Computed values

| compound | symmetry | case | method | remark | result |
|---|---|---|---|---|---|
| Pb2Cd2SnTe5 | R3m, rhombohedral | - | PET-OMat-S (machine-learned potential) | - | lowest optical phonon at the zone centre (negative if imaginary) -25.25 cm⁻¹ |
| BaCdC2O6 | R-3m | - | MACE-MPA-0 (machine-learned potential) | without LO-TO splitting | highest zone-center phonon 1369 cm-1 |
| FeTi2S3Se | Cm, monoclinic | - | PBEsol | - | formation energy -1.19 eV/atom |
| LaYN2 | P-1, triclinic | - | WC | - | calculated band gap 0.00 eV |
| Y3AlO6 | Cm, monoclinic | - | r2SCAN+D3(BJ)-ATM | doubtful: it includes the strain energy of another functional's geometry | formation energy -3.56 eV/atom |
| MgCdPI | P3m1, trigonal | (0001) plane strained biaxially by +1%, remaining dimensions unchanged | HSE06 | - | calculated smallest direct gap 1.156 eV |
| Cd3In2 | P-3m1, trigonal | - | PET-OMAD-S (machine-learned potential) | - | elastic constant C11 50.63 GPa; elastic constant C12 46.01 GPa; elastic constant C13 33.89 GPa; elastic constant C33 59.63 GPa; elastic constant C44 1.18 GPa |
| Zr3NbTi4Si8 | Pmm2, orthorhombic | - | MACE-MPA-0 (machine-learned potential) | - | formation energy -0.52 eV/atom |
| CaB2SnO6 | R-3 | at 4 GPa | AM05 | - | electron effective mass 0.76 m_e |
| In3As2Sb | Imm2 | - | PET-OMat-S (machine-learned potential) | - | formation energy -0.19 eV/atom |
| ThZn2 | P6/mmm, hexagonal | shear strain of +2.4% between the [1-100] and [11-20] directions | r2SCAN | - | density of states within about 0.2 eV of the Fermi level 1.047 states/eV per atom; energy relative to the unstrained cell 2.080 meV/atom; shear stress 1.275 GPa |
| Zn4S3Se | Pm | - | HSE06@PBE | - | calculated band gap 2.92 eV |